First-principles data

We ran HSE06 on CaSnF6 (space group R-3) and found that its high-frequency dielectric constant ε∞ is 1.87, its index of refraction is 1.37, its birefringence is 0.005, its normal-incidence reflectance below the band gap is 0.024 and its optical polarizability is 7.34 Å³ per formula unit. When ordered GeSe₁.₅S₀.₅ (space group Cm) is calculated with r²SCAN and r²SCAN+rVV10 (remark: signs depend on the cell's orientation), the electrooptic constant r53 is 0.07 pm/V, the electrooptic constant r21 is -0.07 pm/V, the electrooptic constant r13 is -0.03 pm/V and the electrooptic constant r62 is -0.01 pm/V.